Calculated properties

formula & system & theory & remark & result \\
\hline
a 2-atom Ti cluster on θ-TaN(0001), with a full layer of NH in the places of the next N & lowest form found, including any reaction with the surface & PBEsol & it reacts with the surface, and a lower structure may well be missing; an idealized termination & shortest distance to a surface H atom 1.80 Å \\
3-atom Ir cluster on hydroxylated monoclinic HfO$_{2}$($\bar{1}$11), with 2.3 terminal OH and 2.3 bridging OH per nm² & lowest-energy isomer located, incl. any surface reaction & r2SCAN+rVV10 & it reacts with the surface, and a lower structure may well be missing & shortest distance to a surface H atom 1.58 Å; net Bader charge on the cluster 0.39 e; net Hirshfeld spin moment on the cluster 0.8 μB; adhesion energy against the free cluster frozen in this shape (positive if bound) 6.97 eV \\